In experiments on TlDySe2 (R-3m), the density is 7.44 g/cm³ (α-NaFeO2 type, X-ray). Within r²SCANh, TlDySe2 [R-3m] is found to have a volumetric mass density of 7.53 g cm⁻³. Within r²SCAN+rVV10, Sc8Te [P-62m] is found to have a volumetric mass density of 3.72 g cm⁻³, an energy above the lowest-energy combination of other phases of 11 meV atom⁻¹, a cohesive energy per atom of 4.33 eV per atom and a DOS at EF of 0.96 per eV per atom. Hf2IrN2 [I4/mmm] was studied in r²SCAN, where its volumetric mass density equals 12.83 g cm⁻³, its energy above the lowest-energy combination of other phases equals 743 meV atom⁻¹, its cohesive energy per atom equals 6.76 eV per atom and its DOS at EF equals 0.20 per eV per atom. RbNa3Hg [P21/m] was studied in r²SCAN+rVV10, where its volumetric mass density equals 2.98 g cm⁻³, its energy above the lowest-energy combination of other phases equals 9 meV atom⁻¹, its cohesive energy per atom equals 1.09 eV per atom and its DOS at EF equals 0.46 per eV per atom. Within r²SCAN, TiSn5O12 [Cmmm] is found to have a volumetric mass density of 6.51 g cm⁻³, an energy above the lowest-energy combination of other phases of 17 meV atom⁻¹ and a cohesive energy per atom of 5.15 eV per atom. GdCo2Ge2 [I4/mmm] was studied in r²SCAN, where its volumetric mass density equals 8.88 g cm⁻³, its energy above the lowest-energy combination of other phases equals -41 meV atom⁻¹, its cohesive energy per atom equals 4.76 eV per atom and its DOS at EF equals 0.49 per eV per atom. Within r²SCAN, Co2MnSb [P4/mmm] is found to have a volumetric mass density of 9.05 g cm⁻³, an energy above the lowest-energy combination of other phases of 103 meV atom⁻¹, a cohesive energy per atom of 3.87 eV per atom and a DOS at EF of 0.27 per eV per atom. Within r²SCAN, ZrTaTc2 [Fm-3m] is found to have a volumetric mass density of 11.65 g cm⁻³, an energy above the lowest-energy combination of other phases of 4 meV atom⁻¹, a cohesive energy per atom of 7.04 eV per atom and a DOS at EF of 0.77 per eV per atom. Experiment gives Ba2NdNbO6 (Fm-3m) a density of 6.534 g/cm³. double perovskite Ba2NdNbO6 was studied in r²SCAN, where its volumetric mass density equals 6.36 g cm⁻³ and its energy above the lowest-energy combination of other phases equals -29 meV atom⁻¹. Within r²SCAN, Na2BeSnS4 [I-4] is found to have a volumetric mass density of 2.79 g cm⁻³, an energy above the lowest-energy combination of other phases of 41 meV atom⁻¹ and a cohesive energy per atom of 3.66 eV per atom. Sc3Pt5 [P-62m] was studied in r²SCAN, where its volumetric mass density equals 13.07 g cm⁻³, its energy above the lowest-energy combination of other phases equals 52 meV atom⁻¹, its cohesive energy per atom equals 6.25 eV per atom and its DOS at EF equals 0.57 per eV per atom. VIr3 [Pm-3m] was studied in r²SCAN, where its volumetric mass density equals 18.85 g cm⁻³, its energy above the lowest-energy combination of other phases equals 19 meV atom⁻¹, its cohesive energy per atom equals 7.05 eV per atom and its DOS at EF equals 0.44 per eV per atom. ZrNiGe2 [P4/nmm] was studied in r²SCAN, where its volumetric mass density equals 7.58 g cm⁻³, its cohesive energy per atom equals 5.12 eV per atom and its DOS at EF equals 0.537 per eV per atom. Within r²SCAN, Li2Ga3SbO8 [R-3m] is found to have a volumetric mass density of 5.32 g cm⁻³, an energy above the lowest-energy combination of other phases of 20 meV atom⁻¹ and a cohesive energy per atom of 4.67 eV per atom. Within r²SCAN, MnIr8As23 [Pm] is found to have a volumetric mass density of 8.90 g cm⁻³, an energy above the lowest-energy combination of other phases of 74 meV atom⁻¹ and a cohesive energy per atom of 4.37 eV per atom. La2FeC [Immm] was studied in r²SCAN+rVV10, where its volumetric mass density equals 5.65 g cm⁻³, its energy above the lowest-energy combination of other phases equals 24 meV atom⁻¹, its cohesive energy per atom equals 5.41 eV per atom and its DOS at EF equals 0.56 per eV per atom.